At the rev-vdW-DF2//r2SCAN+rVV10 level, the reaction OH* + N2H4 → NHNH2* + H2O (surface group's replacement) on hydroxylated rutile SnO<sub>2</sub>(110) with 4.7 terminal OH and 4.7 bridging OH per nm² (in-plane supercell area 1.29 nm²) (remark: not checked against measurements; sensitive to the slab's thickness) shows a precursor-state adsorption energy before reaction (negative = bound) of -0.67 eV, a reaction energy for the lowest-energy site found, between separated reactants and separated products of -0.09 eV and a reaction energy excluding product desorption (separated reactants to adsorbed products) of -0.30 eV. According to HSE06 on r2SCAN geometries, a Ga atom (bonded to 4 O; 3.13 Å from the defect) at an O vacancy holding two H (charge 0; as two H on metals; the missing O was bonded to 3 In and 1 Ga; nearest metals Ga at 1.9 Å, In at 2.3 Å, In at 2.4 Å, In at 2.8 Å and Zn at 3.3 Å) in amorphous InGaZnO4 of low density (5.53 g/cm³) (remark: such values missed their lab check; a learned potential made the glass; includes a lasting rearrangement of the glass) has a NQCC C_Q for Ga-71 of -14.8 MHz. According to r2SCAN+rVV10 on rev-vdW-DF2 geometries, an ordered monolayer of the thiol C12H23F3S (R-SH → RS* + H*, R = 12,12,12-trifluorododecyl, H* on a surface anion) on pristine AlN(10-10) (3.24 × 10¹⁴ molecules/cm², 1 per cell) (remark: this kind of calculation missed its lab check; such changes were mostly too negative) has a work function shift ΔΦ on coating (vacuum-level step, excluding band bending) of 0.02 eV. At the r2SCAN+rVV10 level, polar orthorhombic (Pca21) ZrO<sub>2</sub> with Be on 3.12% of the cation sites and compensating vacancies on 1.56% of the O sites ((111) layer under equibiaxial strain of 0%, one Zr<sub>31</sub>BeO<sub>63</sub> special quasi-random cell, domain-wall-free polarization reversal through the tetragonal phase) shows a V‡ per cation site of 33.85 Å3 and a calculated energy band gap (at the transition state) of 4.4 eV. According to rev-vdW-DF2//r2SCAN+rVV10, the etch step (*Ge)2GeF2 + HCl(g) → (*Ge)GeClF2 + *GeH (HCl breaking the Ge-Ge back bond; once the site has reacted with 1 HF) on H/Ge(111) at a coverage of one H on every top-layer Ge atom (A<sub>cell</sub> = 1.25 nm²) (remark: r2SCAN+rVV10 missed its lab check on barriers) has an intrinsic activation barrier (referenced to the adsorbed reactants) of 1.54 eV, a transition-state energy relative to the separated reactants of 1.23 eV and an activation energy of the reverse reaction of 1.35 eV. According to LAK on r2SCAN geometries, a Ga atom (bonded to 4 O; 2.94 Å from the defect) at interstitial H (charge -1; as H on metal; nearest metals Zn at 1.6 Å, In at 2.4 Å, Ga at 2.9 Å, In at 3.0 Å and In at 3.0 Å) in amorphous indium gallium zinc oxide with an atomic ratio of In:Ga:Zn = 4:1:1 (remark: such values missed their lab check; a learned potential made the glass; usually not the lowest form at this charge) has a NQCC C_Q for Ga-71 of 32.4 MHz. At the ωB97M-V//r2SCAN+rVV10 level, SiH<sub>2</sub>Cl<sub>2</sub> on bare silicon(111), (2×2) with adatoms and rest atoms (0.65 intact molecules per nm²) (remark: the same calculation in r2SCAN+rVV10 missed its lab check; at best metastable, as a reacted form is lower in r2SCAN+rVV10) shows an adsorbate binding energy E<sub>b</sub> (more negative = stronger binding) of -0.51 eV. According to binary-encounter-Bethe (BEB) theory on G0W0 levels//ωB97X-D3(BJ), gaseous La(SiH3)3 (name: tris(silyl)lanthanum) (remark: not checked against measurements) has a σ<sub>ion</sub> (total, electron impact, 70 eV) of 21.8 Å², a σ<sub>ion</sub> (total, electron impact, 100 eV) of 19.8 Å², a σ<sub>ion</sub> (total, electron impact, 200 eV) of 14.3 Å², a σ<sub>ion</sub> (total, electron impact, 500 eV) of 7.81 Å² and a σ<sub>ion</sub> (total, electron impact, 1000 eV) of 4.60 Å². At the r2SCAN+rVV10 level, the band of the O-H stretch of weakly hydrogen-bonded OH bonded to Si (the higher in wavenumber of 2 such; 2 modes per cell) at the reacting site before the step O-SiMe3* + AlMe3 → O-AlMe2* + SiMe4 (earlier: SiMe3(NMe2) binds at O-H and loses NMe2 as HNMe2) on alpha-cristobalite SiO<sub>2</sub> (101) surface carrying 4.9 × 10¹⁴ single silanols/cm² (1.6 nm² per periodic cell) shows an average length of the bonds undergoing the stretching vibration of 0.965 Å, an interatomic force constant along the bond axis, from the Cartesian Hessian of 48.6 eV/Å² and a d<sub>HB</sub>(H···O) of 2.42 Å. At the r²SCAN level, niobium trialuminide (NbAl<sub>3</sub>) (I4/mmm) (D0₂₂-type, [1-10] shear on (110), only the resolved shear stress nonzero) (remark: past the first instability in r2SCAN) shows a strain perpendicular to the slip plane at a shear strain of 19.2% of -0.4 %, a strain perpendicular to the slip plane at a shear strain of 20.2% of -0.4 %, a strain perpendicular to the slip plane at a shear strain of 21% of -0.5 %, a strain perpendicular to the slip plane at a shear strain of 21.9% of -0.5 %, a strain perpendicular to the slip plane at a shear strain of 22.8% of -0.7 % and a strain perpendicular to the slip plane at a shear strain of 24.5% of -1.0 %. According to r2SCAN+rVV10 on rescaled r2SCAN geometries, Br at a vacancy trap on the Si sublattice of cobalt monosilicide (CoSi) (P2<sub>1</sub>3) (Br adjacent to 7 Co and 6 Si, including the cost of creating the Si vacancy, relative to gas-phase Br<sub>2</sub> and pure silicon) (remark: not checked against measurements) has a dissolution energy neglecting zero-point vibrations of 5.49 eV and an impurity solution energy after r2SCAN zero-point correction of 5.52 eV. At the r2SCAN+rVV10 level, the band of the rock of NH2 bonded to Si (the 2nd highest in wavenumber of 3 such; one mode per cell) at the reacting site after the step N-H* + Hf(NEtMe)4 → N-Hf(NEtMe)3* + HNEtMe on β-Si<sub>3</sub>N<sub>4</sub>(0001) (NH<sub>2</sub>: 6.0 nm⁻², NH: 6.0 nm⁻²) (1.5 nm² per periodic cell) (remark: the product may have lower forms) shows a proportion of the band due to the named motion of 74 %. At the r²SCAN level, a Ga atom (bonded to 4 O; 3.36 Å from the defect) at interstitial H (charge -1; as a hydroxyl; nearest metals Ga at 2.5 Å, Ga at 2.5 Å, Ga at 2.7 Å, Ga at 2.9 Å and Ga at 3.1 Å) in Ga<sub>2</sub>O<sub>3</sub> (amorphous) (remark: not checked against measurements; a learned potential made the glass; metals trap two of the electrons; without the cell's charged background, about 0.2 eV higher per unit of positive charge; with the core hole its sign may differ) shows a Ga 1s BE shift (initial state only) vs. mean Ga BE of the defect-free film of -0.13 eV and an initial-state gallium 1s core-electron binding energy minus that of the same atom without the defect of -0.04 eV. At the HSE level, a Ga dangling bond back-bonded to three As atoms near the HfO<sub>2</sub>/GaAs(110) interface (1.0 Å into the GaAs from interface 1, the upper (110) face of GaAs against HfO2, total charge +1, reaction: Ga-H + H in a bond of the channel → bare Ga + H2) (remark: one path at one site in one model; the bonds that change differ from those named; not checked against measurements) shows a reactant-state energy relative to the separated neutral dangling bond, H<sub>2</sub> gas molecule and hole at the top of the GaAs valence band of -0.67 eV, a transition-state energy relative to an isolated neutral dangling bond, gas-phase H<sub>2</sub> and a hole at the valence-band maximum of GaAs of -0.11 eV and an energy of the reaction end point, taking the isolated charge-neutral dangling bond plus H<sub>2</sub>(g) plus a hole at the GaAs VBM as zero of -0.89 eV. At the HSE06-D3(BJ)//r2SCAN+rVV10 level, the reaction Co(N2H4)* + 2 Cl* → Co vacancy + CoCl2(N2H4)(g) at a top Co atom (originally bonded to 5 Cl) on CoCl<sub>2</sub>(10-14) facet (1.49 nm² slab cell) (remark: not checked against measurements) shows an energy required for desorption of the etch product of 2.89 eV. At the B2GP-PLYP-D3(BJ)//ωB97X-D3(BJ) level, the gas-phase dissociation W(CO)4(thf) → W(CO)3(thf) + CO (thf: tetrahydrofuran) (remark: not checked against measurements) shows a BDE at 0 K of 1.94 eV. According to harmonic transition-state theory on optB88-vdW//rev-vdW-DF2, MoI<sub>4</sub>* → MoI<sub>3</sub>* + I* on Cl-precovered, Si-terminated Mo<sub>3</sub>Si(110) (7.4 Cl/nm²) (slab cell with a surface area of 1.35 nm²) (remark: the same calculation in rev-vdW-DF2 missed its lab check on clean surfaces' barriers; the layer rearranges into a higher form than its reference, and a lower one may exist; any barrier to entering the layer is left out; may be too fast, as any rise to the separated fragments isn't counted) has a log10 of the reactive uptake coefficient at 300 °C, excluding site blocking by the layer of 0.0. At the rev-vdW-DF2 level, OOH on Ru(0001) with 2.9 preadsorbed CH<sub>2</sub>CHCH<sub>2</sub> per nm² (slab cell with a surface area of 1.02 nm²) (remark: this method missed its lab check on clean surfaces; an adsorbed state may be short-lived) shows a formation energy relative to H<sub>2</sub>O(g) and H<sub>2</sub>(g) of 2.92 eV. At the ωB97M-V//r2SCAN+rVV10 level, the ligand transfer F* + Ga(CH3)3 → CH3* + GaF(CH3)2, which hands CH3 to a top Al atom (originally bonded to 2 O and 2 F) on fluorinated α-Al<sub>2</sub>O<sub>3</sub>(0001) with 10.2×10¹⁴ F/cm² (1.37 nm² slab cell) (remark: not checked against measurements; the starting site has a lower form) shows a ΔE (separated reactants → separated products) of 0.31 eV. According to RPBE//rev-vdW-DF2, AlH<sub>2</sub>(CH<sub>3</sub>) adsorbed on Al/Cu-terminated η2-CuAl(001) (axes b < c < a) (remark: the same calculation in rev-vdW-DF2 missed its lab check) has an adsorption energy ΔE<sub>ads</sub> (exothermic negative) of -1.72 eV and a formation energy, ΔE<sub>form</sub>, using solid Al, CH<sub>4</sub> gas and H<sub>2</sub> gas as references of -0.18 eV. According to DD-PBE0 on HSE06 geometries, Ga on Zr's site next to Ti on Zr's site in monoclinic ZrO2 (P21/c) (charge 0, spin 1/2, about C1 symmetry, nucleus: Ga with 4 O at 1.90 to 1.99 Å, part of the defect, 2.61 Å from the atom with the most spin) (remark: a lower, rearranged state exists; the isotropic part lacks core polarization) has a ⁶⁹Ga isotropic hyperfine coupling of -39.0 MHz and an axial hyperfine coupling constant b of ⁶⁹Ga (with A∥ = a + 2b) of 0.52 MHz. According to rev-vdW-DF2, the reaction Ir(C2H4)2(Cp)* + O* → Ir(cyclo[CCHCHCHCH])(C2H4)2* + OH* on Ir(111) precovered with 5.0 O per nm² (1.61 nm² cell) (remark: a lower path, on which other bonds change too, may exist) has a d<sub>TS</sub>(C-H), breaking bond of 1.38 Å, a H-O bond length in the transition state (forming bond) of 1.45 Å, an absolute value of the transition-state imaginary frequency, frozen slab of 1026 cm⁻¹, a q<sub>ads</sub>(TS), net Bader charge of -0.29 e and a ΔE<sub>ZPE</sub>‡ for the forward reaction of -0.16 eV. According to r²SCAN, an In atom (bonded to 5 O at 2.08 to 2.33 Å) in amorphous indium gallium zinc oxide with an atomic ratio of In:Ga:Zn = 5:1:6 (quenched structure 5, no defects) (remark: such values missed their lab check, which had only other elements; a learned potential made the glass) has a C_Q (e²qQ/h) of ¹¹⁵In of 306 MHz and an EFG asymmetry parameter η of 0.39. At the r²SCAN level, an O atom (bonded to 3 In and 1 Zn; 3.37 Å from the defect) at an O vacancy holding one H (charge -1; as H on metal; the missing O was bonded to 3 In and 1 Zn; nearest metals In at 1.6 Å, In at 2.0 Å, Zn at 2.1 Å, In at 2.7 Å and In at 3.4 Å) in amorphous indium gallium zinc oxide with an atomic ratio of In:Ga:Zn = 5:1:3 (remark: not checked against measurements; a learned potential made the glass; it may ionize in a larger cell; metals trap two of the electrons, and in HSE06 such forms are almost never as stable as charge +1; without the cell's charged background, about 0.2 eV higher per unit of positive charge; with the core hole its sign may differ) shows an O 1s BE shift (initial state only) vs. mean O BE of the defect-free film of 0.09 eV and an initial-state oxygen 1s core-electron binding energy minus that of the same atom without the defect of -0.08 eV. According to r2SCAN+rVV10, a surface Hf atom (bonded to 4 O and 2 F, and to F of the adsorbate; 1.1 Å below the adsorbate-free surface's top heavy atom) beside intact adsorbed CHF3 on fluorinated monoclinic HfO<sub>2</sub>(001) surface with 7.6 bridging F atoms per nm² (adsorbed at a surface density of 0.95 × 10¹⁴ per cm²) (remark: one of several forms of this termination; the surface is metastable, as it has a lower form) has a shortest Hf-O bond distance of 1.93 Å, a longest Hf–O bond of 2.20 Å, a shortest Hf-F bond distance of 2.09 Å, a longest Hf–F bond of 2.16 Å and a Hf–F bond length to the adsorbate of 2.39 Å. According to RPBE ΔSCF on r2SCAN+rVV10 geometries, a surface W atom (bonded to 10 W, and to Cl and Ti of the adsorbate; 0.1 Å above the adsorbate-free surface's top heavy atom; one of 2 alike) beside the adsorbed product of the step TiCl2* → TiCl* + Cl* (earlier: TiCl4 dissociates at its bond to Cl, then the fragment gives Cl to the face) on clean W(110) surface (adsorbed at a surface density of 0.88 × 10¹⁴ per cm²) (remark: its lab check passed, but had no case like this; the product may have lower forms) has a W 4f7/2 core-level binding energy relative to E<sub>F</sub> (calibrated against one experimental peak) of 31.30 eV and a binding energy offset of the tungsten 4f7/2 photoemission peak from the substrate's own peak of -0.09 eV. At the scalar-relativistic Hartree-Fock level, the tantalum–lead neutral-atom pair in isolation (lowest-lying state found, unrestricted orbitals) (remark: unlike r2SCAN's) shows a net number of unpaired electrons at 1.1 Å of 3, a net number of unpaired electrons at 1.8 Å of 3, a net number of unpaired electrons at 2 Å of 3, a net number of unpaired electrons at 2.2 Å of 5 and a net number of unpaired electrons at 2.4 Å of 5. At the ωB97M-V//ωB97X-D3(BJ) level, the gas-phase dissociative ionization e⁻ + PMe2(NEtMe) → PMe(NEtMe)⁺ + CH3 + 2 e⁻ (remark: not checked against measurements) shows a thermochemical threshold E<sub>th</sub>(0 K) of 9.04 eV. According to HSE06 on r2SCAN geometries, a Ga atom (bonded to 4 O at 1.79 to 1.91 Å) in a-GaZnO (Ga:Zn = 5:1) (quenched structure 6, no defects) (remark: such values missed their lab check; a learned potential made the glass) has a NQCC C_Q for Ga-71 of 15.0 MHz. According to CCSD(T)//ωB97X-D3(BJ), the gas-phase dissociative electron attachment e⁻ + ScCl2(NEtMe) → ScCl(NEtMe) + Cl⁻ (remark: not checked against measurements) has a thermochemical threshold E<sub>th</sub>(0 K) of 1.90 eV. At the r²SCAN level, iridium monosilicide (IrSi) (Pnma) (MnP prototype, b < a < c setting, pure shear stress on (101) along [010], other strains free to relax) (remark: this method missed its lab check; in r2SCAN an instability sets in before the peak) shows an ideal shear strength τ<sub>max</sub> (first peak of true stress vs. strain) of 11.3 GPa and a theoretical strength as a fraction of the shear modulus (τ<sub>th</sub>/μ) of 0.098. According to HSE, oxygen interstitial near the heterointerface of an amorphous Al<sub>2</sub>O<sub>3</sub> film on amorphous In<sub>3</sub>GaZn<sub>2</sub>O<sub>8</sub> (2.8 Å inside amorphous In<sub>3</sub>GaZn<sub>2</sub>O<sub>8</sub> from interface 1, coordinated by 1 In, 1 O and 1 Zn in the +2 charge state and by 1 Al, 2 In and 1 Zn in the -2 state) (remark: one site in one model) has a M<sub>tot</sub> (spin) for charge state +1 of 1 μB, a distance from the O atom to its nearest bonded neighbour, O, charge state +1 of 1.300 Å, an atomic charge of O in the intrinsic atomic orbital basis, charge state +1 of -0.21 e and a peak single-atom spin from Hirshfeld population analysis, on O, in the +1 charge state of 0.54 μB.